DFT results

Compound & Symmetry & System & Functional & Ionization energy [eV] & observed \\
\hline
SiC$_{6}$As$_{2}$H$_{18}$Cl$_{4}$ & P2$_{1}$/c, #14 & (100) surface plane & r2SCAN+rVV10 & 6.29 & - \\
erlichmanite (osmium(IV) sulfide) & - & (100) surface plane & r2SCAN+rVV10 & 5.12 & - \\
HgGe$_{2}$O$_{5}$ & P$\bar{1}$, #2 & (110) surface plane & r²SCAN & 7.21 & - \\
GeSiS$_{4}$ & P2$_{1}$/c, #14 & (100) surface plane & r2SCAN+rVV10 & 6.64 & - \\
Hg$_{3}$ZnTe$_{4}$ & I$\bar{4}$2m, #121 & (001) surface plane & r2SCAN+rVV10 & 5.29 & - \\
Cd$_{3}$IrO$_{6}$ & R$\bar{3}$, #148 & (11$\bar{2}$0) surface plane & r²SCAN & 5.47 & - \\
wurtzite zinc telluride & P6$_{3}$mc, #186 & (11$\bar{2}$0) surface plane & r²SCAN & 5.44 & ZnTe (F-43m): ionisation energy 5.79 eV \\
NaHSO4·H2O & Cc & (010) surface & r2SCAN+rVV10 & 7.41 & - \\